Simulation summary

Cu_Si in the topmost plane of tetragonal WSi₂(112) (Si termination); BEEF-vdW on rescaled rev-vdW-DF2 geometries (remark: the same calculation in rev-vdW-DF2 missed its lab check on pure metals); substitution energy (Cu taken from solid Cu, Si returned to solid Si): 0.45 eV; segregation energy (from the like site 4.4 Å deep, negative if this site is favored): -1.15 eV
Pt-substituted IrAl(110) (one Al replaced in the terminating Al/Ir plane); rev-vdW-DF2 (remark: this method missed its lab check on pure metals); substitution energy (Pt taken from solid Pt, Al returned to solid Al): 2.26 eV; segregation energy (from the like site 4.4 Å deep, negative if this site is favored): -1.18 eV
Al_Mo in Mo(111) (site depth 2.5 Å); rev-vdW-DF2 (remark: this method missed its lab check on pure metals); substitution energy (Al taken from solid Al, Mo returned to solid Mo): -0.05 eV; segregation energy (from the like site 5.2 Å deep, negative if this site is favored): 0.03 eV
Al-terminated RuAl(100) slab with one Ge atom substituted for Al in its uppermost atomic plane; rev-vdW-DF2 (remark: this method missed its lab check on pure metals); substitution energy (Ge taken from solid Ge, Al returned to solid Al): 0.56 eV; segregation energy (from the like site 5.8 Å deep, negative if this site is favored): 0.05 eV